Simulation summary

Task: estimate the RPBE-D3//r²SCAN+rVV10 result for SiH2(NEt2)2 adsorbed on fluorinated bixbyite In2O3(111), with 3.4 bridging F per nm² (associative (non-dissociative) adsorption at 0.56 nm⁻²) (remark: not checked against measurements; at best metastable, as a reacted form is lower in r2SCAN+rVV10; a bond of the surface opens).
Answer: binding energy to the surface (negative if bound) -1.28 eV

Task: estimate the rev-vdW-DF2 result for atomic I adsorbed on Ir(111) precovered with 2.9 PF3 per nm² (1.03 nm² cell) (remark: this method missed its lab check on clean surfaces).
Answer: ΔE$_{ads}$ (negative for stable adsorption) -3.07 eV and adsorption energy relative to that on the clean surface (positive = destabilized) 0.05 eV